A Ga atom (neighbours O at 1.90, 1.94, 1.98 and 1.98 Å; H at 1.61 Å; nearest metal In at 2.97 Å; 1.61 Å from the defect) at an O vacancy holding one H (charge -1; as H on metal; the missing O was bonded to 2 In, 1 Ga and 1 Zn; nearest metals In at 2.1 Å, Ga at 2.1 Å, Zn at 2.2 Å, In at 2.3 Å and Zn at 3.3 Å) in InGaZnO4 in the amorphous state was studied in HSE06 on r2SCAN geometries (remark: such values missed their lab check; a learned potential made the glass; it may ionize in a larger cell; metals trap two of the electrons, and in HSE06 such forms are almost never as stable as charge +1), where its quadrupole coupling C_Q of ⁷¹Ga equals 14.3 MHz and its field-gradient asymmetry η equals 0.70.